| crystal | system | functional | remark | result |
|---|---|---|---|---|
| CH3O on Cu(111) | surface cell area 0.9 nm² | rev-vdW-DF2 | the surface itself rearranges; at best metastable in rev-vdW-DF2; a forced packing, past saturation | Φ at 11.1 adsorbates per nm² 4.50 eV; mean Bader charge per adsorbate at 11.1 per nm² -0.55 e |
| AlCl on Rh(211) | surface cell area 1.07 nm² | rev-vdW-DF2 | - | Φ at 0.9 adsorbates per nm² 5.57 eV; mean Bader charge per adsorbate at 0.9 per nm² 1.13 e; Φ at 2.8 adsorbates per nm² 5.83 eV; mean Bader charge per adsorbate at 2.8 per nm² 1.15 e; Φ at 4.7 adsorbates per nm² 5.53 eV; mean Bader charge per adsorbate at 4.7 per nm² 1.16 e |